Within r2SCAN, Na2Mn(NH2)4 (No. 14) is found to have a separation of the two highest valence bands in the VBM spin channel of 0.00 eV.

Within r2SCAN, YPdZnGe2 (No. 119) is found to have a magnitude of the Ge quadrupole coupling constant of 27.7 MHz and a highest pure quadrupole resonance frequency of germanium of 4.59 MHz.